Calculated properties

At the DFT (PBEsol) level, Na6ZnSn2 [C2/m] shows a ΔE_f of -0.16 eV atom⁻¹.
At the DFT (PBEsol) level, hexagonal HfMoN2 [P-6m2] shows a ΔE_f of -1.03 eV atom⁻¹.
According to DFT (PBEsol), rhombohedral Fe2BiAsO6 [R3] (in the ferromagnetic phase) has a ΔE_f of -1.21 eV atom⁻¹.
According to DFT (PBEsol), rhombohedral Ti2Si3C5 [R3m] has a ΔE_f of -0.15 eV atom⁻¹.